First-principles data

According to MACE-MPA-0 (machine-learned potential), Na2Li2IrO4 (C2/m) has a formation energy from the elements of -1.51 eV per atom.
According to r²SCAN, TiAu₉ (C2/m, No. 12) has a formation energy from the elements of -0.14 eV per atom.
At the PET-OMat-S (machine-learned potential) level, Sm2Mo2C3 (C2/m) shows a formation energy from the elements of -0.32 eV per atom.
According to GGA-PBEsol, ordered Ta₀.₃₇₅Nb₀.₆₂₅N (P3m1, No. 156) has a formation energy from the elements of -1.37 eV per atom.
According to SevenNet-0 (machine-learned potential), Pd₂AuCu₄ (Cmcm, No. 63) (remark: doubtful: it relaxed to a cell whose proportions differ from the given one's by over 8%) has a formation energy from the elements of -0.08 eV per atom.
According to BEEF-vdW, SnTe5 (Cmcm) (remark: doubtful: it includes the strain energy of another functional's geometry) has a formation energy from the elements of 0.09 eV per atom.
At the PET-OMat-S (machine-learned potential) level, MgPdAuZn (F4̄3m, No. 216) shows a formation energy from the elements of -0.54 eV per atom.
At the r²SCAN level, MgPtIn (F4̄3m, No. 216) shows a formation energy from the elements of -0.68 eV per atom.
At the r²SCAN level, LaSc3O6 (R3) shows a formation energy from the elements of -3.82 eV per atom.
At the WC level, Sn2SeSO10 (C2) shows a formation energy from the elements of -0.95 eV per atom.
According to WC, YScAlInN4 (P2/m) has a formation energy from the elements of -1.39 eV per atom.
According to r²SCAN, GeTiO4 (Pmmm) has a formation energy from the elements of -2.60 eV per atom.
According to r²SCAN, TiNi₂Cu (Pmmn, No. 59) has a formation energy from the elements of -0.33 eV per atom.
According to GGA-PBEsol, ordered Hf₁.₅Ti₁.₅Ni₂Zn (I4/mmm, No. 139) has a formation energy from the elements of -0.31 eV per atom.
According to GGA-PBEsol, Ra₂YMoO₆ (Fm3̄m, No. 225) has a formation energy from the elements of -2.84 eV per atom.
According to rev-vdW-DF2, BiSb₃Se₄Te₂ (Cm, No. 8) has a formation energy from the elements of -0.22 eV per atom.